NbCo2Zn (Fm-3m) by r2SCAN -> reflectance (450 nm) 58 %, reflectance (550 nm) 55 %, reflectance (633 nm) 56 %, reflectance (650 nm) 55 %
FeAl6 (Cmcm) by r2SCAN -> reflectance (450 nm) 64 %, reflectance (550 nm) 61 %, reflectance (633 nm) 63 %, reflectance (650 nm) 63 %
Mg2RhPt5 (Pbam) by r2SCAN -> reflectance (450 nm) 66 %, reflectance (550 nm) 68 %, reflectance (633 nm) 70 %, reflectance (650 nm) 71 %
HfZr2Au (P4mm) by r2SCAN -> reflectance (450 nm) 54 %, reflectance (550 nm) 63 %, reflectance (633 nm) 66 %, reflectance (650 nm) 66 %
Y2Pt5Zn5 (Pmmm) by r2SCAN -> reflectance (450 nm) 43 %, reflectance (550 nm) 58 %, reflectance (633 nm) 63 %, reflectance (650 nm) 65 %
intermetallic TiCoPt2 (No. 123) by r2SCAN -> reflectance (450 nm) 63 %, reflectance (550 nm) 62 %, reflectance (633 nm) 63 %, reflectance (650 nm) 63 %
Ru2GeP (No. 14) by r2SCAN -> reflectance (450 nm) 48 %, reflectance (550 nm) 46 %, reflectance (633 nm) 45 %, reflectance (650 nm) 45 %
intermetallic Sc5RuAg4 (No. 123) by r2SCAN -> reflectance (450 nm) 40 %, reflectance (550 nm) 39 %, reflectance (633 nm) 47 %, reflectance (650 nm) 47 %
Y2Ir3Si (R-3m) by r2SCAN -> reflectance (450 nm) 54 %, reflectance (550 nm) 58 %, reflectance (633 nm) 56 %, reflectance (650 nm) 56 %
Sc2CoCuC (P4/mmm) by r2SCAN -> reflectance (450 nm) 44 %, reflectance (550 nm) 45 %, reflectance (633 nm) 42 %, reflectance (650 nm) 42 %
ruthenium selenide (RuSe) (No. 129) by r²SCAN+rVV10 -> reflectance (450 nm) 48 %, reflectance (550 nm) 45 %, reflectance (633 nm) 45 %, reflectance (650 nm) 44 %
intermetallic MgPd5Au2 (No. 55) by r2SCAN -> reflectance (450 nm) 54 %, reflectance (550 nm) 59 %, reflectance (633 nm) 62 %, reflectance (650 nm) 63 %